Formula	Symmetry	System	Functional	Remark	Result
clean (0001) surface of ruthenium	-	reaction [CHO2]* + Hf(NMe2)4 → NMe2* + [CHO2]Hf(NMe2)3* (Hf(NMe2)4 = tetrakis(dimethylamido)hafnium) at a full inhibitor layer of HCOOH (bound by HCOOH → CHO2* + ½ H2; 7.6 per nm²), less one molecule per cell,, lateral cell area 1.57 nm², under 10 Pa of gas	transition-state theory on optB88-vdW//r2SCAN+rVV10	not checked against measurements; from a constrained structure, not a true saddle; with estimated vibrations	log10 of the forward rate constant from the adsorbed state (s⁻¹) at 250 °C -5.5
stack of two oppositely oriented HfSe2 monolayers halfway between the AbC AcB and AbC BaC arrangements	-	bottom-up stacking notation, uppercase anions, clamped-ion calculation with symmetric dual-gate doping and 300 K carriers	r2SCAN+rVV10	not checked against measurements	electronic free energy relative to AbC AcB stacking with 3×10¹³ electrons per cm² 12.67 meV per unit cell
InGaZnO4	P2/m	v(Zn)–v(O) complex, with an ordered cation distribution, O site with local environment 2 Ga + 2 Zn, mean neighbour distance 1.99 Å, net spin moment 0 μB when the charge is +2 and 1 μB when it is +1, in a metastable geometry when it is +1	HISS + one-dimensional multiphonon theory with HSE06 coupling	one charge is never the lowest (negative U); from an extrapolated curve; other routes probably dominate; near or past the s-wave limit, so it only shows fast capture; such values missed their lab check badly, and real capture can be far faster	direct multiphonon electron capture cross-section at 300 K, charge state +2 3.1e-14 cm²
isolated Li⁰–V⁰ atom pair	-	b = 0 trajectory on the lowest electronic state found, as a function of relative translational energy	scalar-relativistic PBE0	not checked against measurements	distance of closest approach at 1000 eV 0.2555 Å; distance of closest approach at 3000 eV 0.1415 Å